With r²SCAN, we obtain for rhombohedral B2 Ca3 Pt6 Si1 (R-3m) a highest-frequency B NQR line of 0.032 MHz. With r²SCAN, we obtain for triclinic Ag2 Ge1 Ni1 S4 (P1) a highest-frequency Ge NQR line of 0.578 MHz. Calculations on Ta4FePt (P4/mcc) with r²SCAN yield a highest-frequency Ta NQR line of 128 MHz. Calculations on tetragonal Ca2 Ge4 Ir3 Ru1 (P-4m2) with r²SCAN yield a highest-frequency Ru NQR line of 21.0 MHz. With r²SCAN+rVV10, we obtain for trigonal Cl6 Hg1 Li1 Pa1 (P-31c) a highest-frequency Li NQR line of 0.0037 MHz, a principal EFG component Vzz at the Hg site of -2.04 ×10²¹ V/m² and a mercury electric field gradient (EFG) asymmetry parameter of 0.00.